Simulation summary

Calculations on KGeP (R3m) with WC yield a calculated bandgap energy of 0.7 eV.

With MS0, we obtain for C6N4 (P2_1/c) (under 1 GPa) a calculated bandgap energy of 2.3 eV.

Calculations on Cu2ZnSiS2Te2 (C2) with HSE06 yield a calculated bandgap energy of 1.8 eV.

With HSE06, we obtain for ScZn2SbS5O (P1) a calculated bandgap energy of 1.1 eV.

Calculations on Ti3Sn (Pm-3m) with HSEsol yield a calculated bandgap energy of 0.0 eV.

Calculations on SrMgS2O8 (P-3m1) (using the CaMgS2O8 cell parameters) with WC yield a calculated bandgap energy of 6.3 eV.

With HSE06, we obtain for In2BP3 (I-4m2) (uniaxial [001] strain of +1.5%) a calculated bandgap energy of 1.1 eV.

With HSE12+SOC, we obtain for ordered Cd0.25Hg0.75Se0.75Te0.25 (R3m) a calculated bandgap energy of 0.3 eV.

With r2SCAN, we obtain for CaYPd2 (P4/mmm) a calculated bandgap energy of 0.0 eV.

With AM05, we obtain for Sc3SbSe2 (Immm) (under 0.5 GPa) a calculated bandgap energy of 0.0 eV.

With r2SCAN, we obtain for NaZn2GaO4 (I-42m) a calculated bandgap energy of 2.1 eV.

Calculations on CaAg2GeS4 (I222) (+1.5% uniaxial strain along [100], other dimensions held) with evGW0@r2SCAN yield a calculated bandgap energy of 1.5 eV.